* a-GeSe2, one CO molecule, solute at rest in its lowest-energy site in one amorphous cell, centred 3.29 Å from the nearest atom of the solute-free host, minimum solute–host separation r(C–Se) = 3.41 Å: r2SCAN+rVV10 (remark: a learned potential made the glass) molecular Bader charge -0.06 e, molecular bond length d 1.139 Å, maximum host-atom displacement 0.24 Å, distortion energy of the glass matrix 0.02 eV
* amorphous Zr2Al2O7, one triplet O2 molecule, at one cell's lowest site, centred 2.23 Å from the nearest atom of the undisturbed glass, closest contact O to O 2.29 Å, at rest: r2SCAN+rVV10 (remark: a learned potential made the glass; bonds of the glass change; the search can miss sites where the gas takes an electron or reacts) molecular Bader charge -0.26 e, on-molecule spin as a fraction of the free-molecule spin (S/S_free) 0.87, molecular bond length d 1.255 Å, maximum host-atom displacement 1.31 Å, distortion energy of the glass matrix 0.71 eV, ΔE_strain remaining in the host after gas removal 0.12 eV